Simulation summary

Formula	Space group	Functional	Result
LaZr$_2$Ir$_2$	I4/mmm	PET-OMAD-S (machine-learned potential)	shear modulus (Hill average) 29.70 GPa; Young's modulus (Hill average) 82.84 GPa; elastic constant C11 195.7 GPa; elastic constant C12 106.9 GPa; elastic constant C13 96.04 GPa; elastic constant C33 189.7 GPa
K4Ca4As3P	I4mm	MACE-MPA-0 (machine-learned potential)	shear modulus (Hill average) 10.65 GPa; Young's modulus (Hill average) 27.86 GPa; highest zone-centre vibration of the computed cell 243.0 cm⁻¹; energy of mixing from KCaAs and KCaP in the P4/nmm structure 3.055 meV/atom; Poisson's ratio (Hill average) 0.307; longitudinal speed of sound in a polycrystal 3.963 km/s